When Ag on Zn's site next to Mg on Zn's site in wurtzite ZnO in P63mc (charge -1, atom: O with 1 Mg at 1.91 Å, 2 Zn at 1.91 Å and 1 Ag at 2.28 Å, 1.9 Å from the defect) is calculated with DFT-r2SCAN, the ground-state q_Bader(O) is -1.33 e and the change in O Bader charge relative to the perfect crystal is -0.06 e.

When a surface O atom (bonded to 2 Ga, and to Ga of the adsorbate; 1.8 Å below the adsorbate-free surface's top heavy atom) beside the adsorbed product of the step O-GaEt2* + H2O → O-GaEt(OH)* + C2H6 (earlier: GaEt3 binds at O-H and loses Et as C2H6) on β-phase Ga2O3 (010) facet with a hydroxyl layer of 5.8 terminally bound and 5.8 bridge-bonded OH per nm² (coverage = 0.73/nm2) is calculated with r2SCAN on r2SCAN+rVV10 geometries (remark: the product may have lower forms), the ground-state partial charge on O from Bader analysis is -1.28 e and the Bader charge on core-ionised O, counting the hole's positive charge is -0.77 e.

We ran r2SCAN on r2SCAN+rVV10 geometries on a surface O atom (bonded to 3 La, and to Hf of the adsorbate; 0.5 Å above the adsorbate-free surface's top heavy atom) beside intact adsorbed HfCp(NMe2)3 on clean hexagonal La2O3(0001) (coverage = 0.83/nm2) (remark: a little less sure, as it converged slowly) and found that its Bader charge on core-ionised O, counting the hole's positive charge is -0.83 e.

When an O atom (in C5O5W; bonded to C; one of 3 alike) of the adsorbed product of the step W(CO)6 → W(CO)5* + CO* on uncovered (0001) face of ruthenium (coverage = 0.99/nm2) is calculated with r2SCAN on r2SCAN+rVV10 geometries (remark: the product may have lower forms), the ground-state partial charge on O from Bader analysis is -1.11 e and the max–min spread in initial-state O 1s chemical shifts among like atoms is 0.17 eV.

When a surface O atom (bonded to H and 3 In; donating an H bond to F; 0.9 Å below the adsorbate-free surface's top heavy atom) beside reacted HF (split into F (on In) and H (on O)) on surface-hydroxylated bixbyite-structured In2O3(111) bearing 3.4 bridge-bonded OH per nm² (coverage = 0.56/nm2) is calculated with r2SCAN on r2SCAN+rVV10 geometries (remark: other products may be lower), the ground-state partial charge on O from Bader analysis is -1.31 e and the Bader charge on core-ionised O, counting the hole's positive charge is -0.86 e.

When an O atom (bonded to C and Ti, and to Mg of the surface; one of 4 alike) of intact adsorbed Ti(OiPr)4 on clean MgO(100) surface (coverage = 0.57/nm2) is calculated with r2SCAN on r2SCAN+rVV10 geometries, the ground-state partial charge on O from Bader analysis is -1.22 e, the Bader charge on core-ionised O, counting the hole's positive charge is -0.74 e, the adsorbate Bader electron gain in the core-hole state (overstates charge transfer) is 0.16 and the max–min spread in initial-state O 1s chemical shifts among like atoms is 0.09 eV.

We ran DFT-r2SCAN on C on Al's site next to Zr on Al's site in alpha-Al2O3 in R-3c (charge +2, atom: O with 1 C at 1.30 Å and 1 Al at 2.01 Å, 1.3 Å from the defect) and found that its ground-state q_Bader(O) is -1.37 e and its change in O Bader charge relative to the perfect crystal is 0.30 e.

When a surface O atom (bonded to 2 Zr, and to Si of the adsorbate; 0.1 Å above the adsorbate-free surface's top heavy atom) beside intact adsorbed SiH2Cl2 on clean m-ZrO2(-111) (coverage = 0.75/nm2) is calculated with r2SCAN on r2SCAN+rVV10 geometries (remark: at best metastable, as a reacted form is lower), the ground-state partial charge on O from Bader analysis is -1.49 e and the Bader charge on core-ionised O, counting the hole's positive charge is -0.89 e.

We ran r2SCAN on r2SCAN+rVV10 geometries on an O atom (in C13H17O4Zr; bonded to C and Zr; accepting 2 H bonds from O) of the adsorbed product of the step O-Zr(MeCp)2(OMe)* + O3 → O-Zr(MeCp)(OMe)(MeCpO3)* (earlier: Zr(MeCp)2Me(OMe) binds at O-H and loses Me as CH4) on α-cristobalite SiO2(101) surface with 4.9 single silanol groups per nm² (coverage = 0.61/nm2) (remark: the product may have lower forms) and found that its ground-state partial charge on O from Bader analysis is -1.23 e, its Bader charge on core-ionised O, counting the hole's positive charge is -0.73 e and its adsorbate Bader electron gain in the core-hole state (overstates charge transfer) is 0.13.

We ran DFT-r2SCAN on the Mg(Hf)-Zr(Hf) complex in monoclinic hafnium dioxide (in the q = -2 charge state) and found that its Bader partial charge q on one oxygen atom lying 0.7 Å from the defect center is -1.32 e, its Bader partial charge q on one oxygen atom lying 2.3 Å from the defect center is -1.31 e, its mean Bader charge per atom for 2 O atoms lying 2.4 Å from the defect center is -1.34 e, its net Bader charge of one oxygen atom located 2.9 Å from the center of the defect, for the lower-valued of 2 kinds of site there is -1.36 e, its q_Bader(O) for one atom 2.9 Å from the defect center (higher of 2 distinct values at this distance) is -1.30 e and its Bader partial charge q on one hafnium atom lying 3.0 Å from the defect center is 2.63 e.

When the Mg(Sc)-Zr(Sc) complex in bixbyite scandium(III) oxide (q = 0, Sc sites with Sc–O = 2.12 Å (×6) and Sc–O = 2.08–2.16 Å (×6), respectively) is calculated with DFT-r2SCAN, the mean Bader charge per atom for 2 O atoms lying 1.4 Å from the defect center is -1.40 e, the Bader partial charge q on one oxygen atom lying 2.5 Å from the defect center is -1.41 e, the mean Bader charge per atom for 3 O atoms lying 2.8 Å from the defect center is -1.39 e, the Bader partial charge q on one scandium atom lying 2.8 Å from the defect center is 2.07 e, the Bader partial charge q on one oxygen atom lying 3.1 Å from the defect center is -1.38 e and the mean Bader charge per atom for 2 O atoms lying 3.5 Å from the defect center is -1.41 e.

We ran r2SCAN on r2SCAN+rVV10 geometries on an O atom (bonded to C and Al, and to Si of the surface) of intact adsorbed AlMe2(OiPr) on clean β-Si3N4(0001) surface (coverage = 0.67/nm2) (remark: the surface is metastable, as it has a lower form; at best metastable, as a reacted form is lower) and found that its ground-state partial charge on O from Bader analysis is -1.46 e, its Bader charge on core-ionised O, counting the hole's positive charge is -0.86 e and its adsorbate Bader electron gain in the core-hole state (overstates charge transfer) is 0.18.

When one additional O atom incorporated in an amorphous Cu50Ta50 matrix (in one cell, at the highest saddle of the easiest endless path, with nearby atoms Cu 1.93, Ta 2.01, Ta 2.06, Ta 2.36 Å away) is calculated with DFT-r2SCAN (remark: a learned potential made the glass), the Bader atomic charge q(O) is -1.26 e, the rough estimate of the partial volume of oxygen is 8.8 Å^3 and the maximum host-atom displacement d_max (found for tantalum) is 0.52 Å.

When an O atom (in OH; bonded to H, and to 3 Ta of the surface; one of 2 alike) of reacted H2O2 (split into 2 × OH (on Ta)) on uncovered (110) face of tantalum (coverage = 0.81/nm2) is calculated with r2SCAN on r2SCAN+rVV10 geometries (remark: other products may be lower), the ground-state partial charge on O from Bader analysis is -1.39 e, the Bader charge on core-ionised O, counting the hole's positive charge is -0.98 e, the adsorbate Bader electron gain in the core-hole state (overstates charge transfer) is 0.44 and the max–min spread in initial-state O 1s chemical shifts among like atoms is 0.05 eV.

When the Hf(Al)-H(i) complex in rhombohedral lanthanum aluminum oxide (charge 0, atom: O with 1 Al at 1.85 Å, 1 Hf at 2.02 Å and 4 La at 2.55 to 3.00 Å, 2.0 Å from the defect) is calculated with DFT-r2SCAN, the ground-state q_Bader(O) is -1.45 e and the change in O Bader charge relative to the perfect crystal is 0.10 e.

We ran DFT-r2SCAN on an O atom (bonded to 1 Si at 1.64 Å and 2 W at 2.05 to 2.24 Å; 2.1 Å from the defect's centre; 1.3 Å outside the electrode's outer plane) at a W vacancy (in the electrode's outer plane) in a stack of metal-insulator-metal stack (amorphous SiO2, W(110) electrodes, O excess of 1.8 atoms/nm²) (remark: one small model of the interface; the stack has a lower, rebuilt form) and found that its Bader partial charge q of oxygen (ground state) is -1.49 e.